DFT results

## Zn2SSe [P3m1]
SevenNet-0 (machine-learned potential) results
compression modulus: 63 GPa

## Hf3VO8 [C2/m]
SCAN results
remark: doubtful: it includes the strain energy of another functional's geometry
ΔHf: -3.5 eV per atom

## α-quartz silica [No. 152]
revPBE+D3(BJ) results
theoretical energy band gap: 6.1 eV
experimental value: band gap = 9.0 eV (quartz, approximate)

## EuBi3 [No. 123]
WC results
D(E) averaged from about 0.4 eV below to about 0.4 eV above EF: 1.099 states/eV per atom
largest local magnetic moment (spin contribution): 6.745 μB

## hafnium trisulfide [No. 11], +3% isotropic strain within the (001) plane
PBE+D3(BJ) results
remark: doubtful
hole effective mass (harmonic mean over directions): 1.169 m_0

## PZT 50/50 [No. 123]
DFT (PBEsol) results
atomic volume: 13 A^3/atom

## Na2HgCl3 [No. 164]
PET-OMAD-S (machine-learned potential) results
ΔHf: -1.2 eV per atom

## CdIn2 [Fm-3m], on the lattice of AuIn2
DFT (PBE) results
D(E) averaged from about 0.2 eV below to about 0.2 eV above EF: 0.366 states/eV per atom
mean magnitude of the group velocity on the Fermi surface: 13.40 10⁵ m/s
unscreened plasma energy averaged over polarisation directions: 8.225 eV
ρ × λ (directional average): 9.620 10⁻¹⁶ Ω m²

## ordered Sn0.5Ge0.5O2 [No. 31], +2% isotropic strain within the (010) plane
DFT (PBE) results
length of lattice vector a: 3.156 Å
cell parameter along the b axis: 9.123 Å
unit-cell edge length c: 4.727 Å
mass density: 6.231 g/cm³
mean distance to the closest neighbouring atom: 1.970 Å
shortest Ge–neighbor distance in the first coordination shell: 1.907 Å

## HfSnGe2O8 [No. 35]
SevenNet-l3i5 (machine-learned potential) results
compression modulus: 195 GPa

## NaMgVO4 [No. 63], uniaxially strained by -1% along [001]
DFT (PBEsol) results
E_strained − E_unstrained: 0.542 meV atom⁻¹
uniaxial stress σ (positive in tension): -1.302 GPa

## SrAl2SnO6 [No. 121]
DFT (PBEsol) results
CBM effective mass: 0.31 m_0